| formula | system | theory | remark | result |
|---|---|---|---|---|
| SiCl₂ adsorbate on a Mo/Si-terminated (110) slab of tetragonal MoSi₂ | - | rev-vdW-DF2 | - | total net Bader charge summed over the adsorbate atoms -0.53 e |
| Sc(MeCp) adsorbed on Sc/Si-terminated ScSi(010) (axes c < a < b) | - | rev-vdW-DF2 | - | total net Bader charge summed over the adsorbate atoms 0.02 e; ΔΦ_ads at an area of 1.16 nm² per adsorbate 0.03 eV; highest unscaled harmonic adsorbate frequency ω_max 3129 cm-1 |
| CH3O adsorbed on Ru(10-15) precovered with 8.9 O per nm² | 1.35 nm² cell | rev-vdW-DF2 | the layer rearranges into a higher form than its reference, and a lower one may exist; the search may have missed a lower arrangement of the layer | total net Bader charge summed over the adsorbate atoms -0.34 e; ΔΦ_ads -0.41 eV; highest unscaled harmonic adsorbate frequency ω_max 3030 cm-1 |
| ZrCl4 adsorbed on α-quartz SiO2(0001) with 9.7 F per nm² | coverage 0.70 per nm², intact | r2SCAN+rVV10 | - | q_ads (Bader, net) 0.03 e; vacuum level shift upon adsorption 0.31 eV |
| CCO adsorbed on the Al/Cu-terminated (001) surface of η2-CuAl, indexed with b < c < a | - | rev-vdW-DF2 | - | total net Bader charge summed over the adsorbate atoms -1.67 e; ΔΦ_ads at an area of 1.23 nm² per adsorbate 0.32 eV; highest unscaled harmonic adsorbate frequency ω_max 1935 cm-1 |
| CH₃O adsorbed on the Mo(321) surface with 2.4 preadsorbed Cp ligands per nm² | lateral cell area: 1.67 nm² | rev-vdW-DF2 | the layer has a lower arrangement that the search missed | total net Bader charge summed over the adsorbate atoms -0.63 e; ΔΦ_ads -0.04 eV; highest unscaled harmonic adsorbate frequency ω_max 2963 cm-1 |
| iPrOH adsorbed on fluorinated bixbyite In2O3(111), with 3.4 bridging F per nm² | molecularly adsorbed at 0.56 per nm² | r2SCAN+rVV10 | - | q_ads (Bader, net) 0.06 e; vacuum level shift upon adsorption -0.44 eV |
| CH₃CH(CH₂)CH₃ adsorbate on the Al termination of θ-CuAl₂(001) with an existing nitrogen adlayer of 8.2 atoms nm⁻² | lateral cell area: 1.46 nm² | rev-vdW-DF2 | the surface itself rearranges; the layer rearranges into a higher form than its reference, and a lower one may exist; the layer has a lower arrangement that the search missed; the search may have missed a lower arrangement of the layer; may include a further rebuilding of the surface | total net Bader charge summed over the adsorbate atoms -0.75 e; ΔΦ_ads -0.31 eV; highest unscaled harmonic adsorbate frequency ω_max 3009 cm-1 |
| SiHMe3 adsorbed on bare hexagonal La2O3(0001) | molecularly adsorbed at 0.83 per nm² | r2SCAN+rVV10 | at best metastable, as a reacted form is lower in r2SCAN+rVV10 | q_ads (Bader, net) -0.01 e; vacuum level shift upon adsorption -0.26 eV |
| adsorbed Ti(CH₃)Cl₃ on Al-terminated Al₃Ti(110) carrying 10.0 pre-adsorbed Cl per nm² | lateral cell area: 1.4 nm² | rev-vdW-DF2 | the surface itself rearranges; an adsorbed state may be short-lived; the layer has a lower arrangement that the search missed; may include a further rebuilding of the surface | total net Bader charge summed over the adsorbate atoms 0.00 e; ΔΦ_ads -0.20 eV; highest unscaled harmonic adsorbate frequency ω_max 3027 cm-1 |
| WCl5 adsorbed on amorphous Al2O3 with 7.2 F per nm² | coverage 0.90 per nm², intact | r2SCAN+rVV10 | partly dissociated, with a bond stretched by over 18%; one small patch, and a learned potential made the glass; the surface is metastable, as it has a lower form; a bond of the surface opens | q_ads (Bader, net) -0.56 e; vacuum level shift upon adsorption -0.03 eV; unsigned net spin moment of the adsorbate by Hirshfeld population analysis 1.00 Bohr magnetons |
| SiH₃SiH₂ adsorbed on the Rh(211) surface precovered with 5.6 × 10^14 Cl atoms/cm² | lateral cell area: 1.07 nm² | rev-vdW-DF2 | a bond is so stretched that an adsorbate may be little more than its pieces; an adsorbed state may be short-lived | total net Bader charge summed over the adsorbate atoms 0.79 e; ΔΦ_ads -0.42 eV; highest unscaled harmonic adsorbate frequency ω_max 2170 cm-1 |